We ran r2SCAN+rVV10 on tetragonal Tl2SnClF5 (I4mm) and found that its splitting of the top two valence bands is 0.00 eV.

When orthorhombic GeO2 (Fddd) is calculated with r2SCAN, the average Bader volume per Ge atom is 7.8 Å³ and the average Bader volume per O atom is 19.7 Å³.